DFT results

compound	symmetry	theory	result
Y3CuGa12	P4/mmm	DFT (r2SCAN)	width of hyperbolic range 0.00 eV; mean interband ε2 from 800 to 2500 nm 61
PaOSI	R3m	r2SCAN+rVV10	calculated least direct gap with spin-orbit coupling 0.59 eV